{"compound": "Sc2Te3", "space_group": "C2/c", "method": "r²SCAN+rVV10 shifted to the HSE06 gap", "calculated absorption onset relative to the band gap [eV]": 0.88, "direct-transition absorption onset at α = 10 × 10⁴ cm⁻¹ [eV]": 1.74, "α_direct at λ = 589 nm [per μm]": 29, "photovoltaic efficiency limit of a 0.5 μm film from direct optical transitions [%]": 7.1}